{"compound": "CaCuO3", "space_group": "Pm-3m, No. 221", "method": "DFT-PBEsol", "density [g/cm³]": 4.79, "N(E_F) [per eV per atom]": 0.66}
{"compound": "TiNbO2", "space_group": "R-3m", "method": "DFT-r2SCAN", "density [g/cm³]": 6.08, "energy relative to competing phases [meV per atom]": 54, "cohesive energy [eV per atom]": 6.68, "N(E_F) [per eV per atom]": 0.43}
{"compound": "(H3O)NO3 (hydronium nitrate)", "space_group": "R3, No. 146", "method": "optB86b-vdW", "density [g/cm³]": 1.81, "energy relative to competing phases [meV per atom]": 9, "observed": "(H3O)NO3 (solid, Pna21): density 1.764 g/cm³ (194 K)"}
{"compound": "CaNbO2N", "space_group": "Cc", "method": "r2SCAN+rVV10", "density [g/cm³]": 4.76, "energy relative to competing phases [meV per atom]": 12, "cohesive energy [eV per atom]": 6.49}